Calculated properties

r²SCAN run on Zr2GeN (P63/mmc), dilute Ca solute finished: heat of solution of calcium on the zirconium sublattice = -0.70 eV, heat of solution of calcium on the zirconium sublattice at the solubility limit = 0.68 eV, Ca_Zr defect relaxation volume ΔV_rel = 4.1 Å^3
r²SCAN run on Zr5BN4 (I4/m), dilute Ca solute finished: heat of solution of calcium on the zirconium sublattice = 1.02 eV, heat of solution of calcium on the zirconium sublattice at the solubility limit = 1.02 eV, Ca_Zr defect relaxation volume ΔV_rel = 3.5 Å^3